crystal & system & functional & remark & result \\
\hline
the aqueous cleavage of the Si-Br bond of Si(SiH3)3-Br (a cluster model of silicon after a halogen's etch) by F⁻ & 3 further explicit waters, etchant at 1 mol/L, associative path & ωB97M-V/SMD//B3LYP-D4 & this method missed its lab check; no saddle was found, so a constrained structure stands in for it & electronic energy ΔE of the second TS (rupture of the Si–Br bond) measured from the separated reactants -111.9 kJ/mol \\
cleavage of the Si-O bond in Si(CF$_{3}$)(OH)$_{2}$-OSiH$_{3}$ by aqueous HF$_{2}$⁻, a cluster model for low-k dielectrics and silane monolayers & plus 3 explicit H2O, etchant conc. 1 M, proceeding associatively & ωB97M-V/SMD//B3LYP-D4 & this method missed its lab check; the vibrations don't confirm a saddle & electronic energy change from the isolated reactants to transition state 2 (hydrogen transfer) -67.1 kJ/mol \\
F⁻ attack on a SiH$_{2}$F-GeH$_{3}$ cluster representing SiGe with Si–Ge bond rupture in aqueous medium & plus 3 explicit H2O, etchant conc. 1 M, proceeding associatively & ωB97M-V/SMD//B3LYP-D4 & this method missed its lab check & electronic energy ΔE of the second TS (rupture of the Si–Ge bond) measured from the separated reactants -23.9 kJ/mol; electronic energy of the post-cleavage intermediate Int2 (new ligand on the central atom) relative to the separated-reactant asymptote -28.0 kJ/mol \\
F⁻ attack on a MoO$_{2}$(OH)-OMoO$_{2}$OH cluster representing MoO$_{3}$ with Mo–O bond rupture in aqueous medium & no added explicit water, 1 mol L⁻¹ etchant, pathway initiated by coordination of the incoming group at the metal & ωB97M-V/SMD//B3LYP-D4 & this method missed its lab check; the vibrations don't confirm a saddle; includes the metal's uptake of water; the metal may hold too few waters; with so few waters the separated reactants lie too high, so the etchant seems too reactive; forms with a further bridge, which can be much lower, were left out & electronic energy ΔE of the second TS (rupture of the Mo–O bond) measured from the separated reactants -111.3 kJ/mol \\